Simulation summary

Zr substituting for Ti (site 2 of 3) in ScTi5Co6 (space group C2/m) (1 in 10) was studied in DFT-PBEsol, where its substitution energy equals 0.42 eV.
Within DFT-HSE06, a neutral missing Sb atom (site 1 of 6) in Ga5In3Sb8 (space group Pmm2) (32-atom cell, from the pure elements) (remark: doubtful: it includes the strain energy of another functional's geometry) is found to have a defect formation energy of 3.42 eV.
A neutral O interstitial in MnCu4Sn (space group Cm) (36-atom cell) was studied in DFT-PBEsol, where its density of states within about 0.4 eV of the Fermi level equals 0.347 states/eV per atom, its spin polarisation near the Fermi level equals -2.59 %, its net spin moment of the cell equals 0.227 μB and its largest spin moment on one atom equals 3.950 μB.
Within DFT-PBEsol, a neutral missing Ga atom (site 3 of 4) in Ga10NiLa2 (space group I4/mmm) (26-atom cell, from the pure elements) is found to have a defect formation energy of 0.71 eV.
Within PET-OMat-S (machine-learned potential), Cd6K3Rb3AsP5 (space group P31m) is found to have a bulk modulus of 27 GPa.
Within r2SCAN+SOC, a neutral Cu-on-Sn antisite (next to 12 Cu, 1 Sc and 3 Sn) in ScCu8Sn3 (space group P3m1) (36-atom cell) is found to have a density of states within about 0.4 eV of the Fermi level of 0.317 states/eV per atom.
Within DFT-PBEsol, a film with its surfaces parallel to the (110) planes of CuMoZr2 (about 7 Å thick, with Zn for the outermost Cu) is found to have a work function of 4.35 eV.
A neutral Te vacancy (site 2 of 8) in WMo2VTe8 (space group P3m1) (36-atom cell, from the pure elements) was studied in MACE-MPA-0 (machine-learned potential) (remark: doubtful: it includes the strain energy of another functional's geometry), where its defect formation energy equals 2.01 eV.